Q: What does LDA give for CdAs (010) [Pbca, #61] (7.8 Å thick)?
A: The surface energy is 0.62 J/m².

Task: estimate the revPBE result for TiRuO3 [R3c, #161].
Answer: volume 10.6 Å³ per atom

Q: What does r2SCAN+rVV10 give for a sheet of CdCl2 [R-3m] (3 layers)?
A: The electron affinity is 4.02 eV.

Measurements on K2LiAlF6 (phase not stated) find a refractive index of 1.39 (at 589 nm, least principal value).
Q: What does PBE give for elpasolite K2LiAlF6 [Fm-3m]?
A: The mean electronic relative permittivity is 2.054, the long-wavelength refractive index (mean over directions) is 1.433 and the birefringence (extraordinary less ordinary index) is 0.000.